Task: estimate the r2SCAN result for Si substituting for Co at the Σ9 (221)[1-10] symmetric tilt grain boundary in fluorite CoSi2 (solute coverage of 0.79 nm⁻²).
Answer: closest Si-Co approach 2.36 Å, d_min(Si-Si) 2.36 Å, Bader charge of the Si solute -0.24 e and normal expansion relative to the clean grain boundary 0.03 Å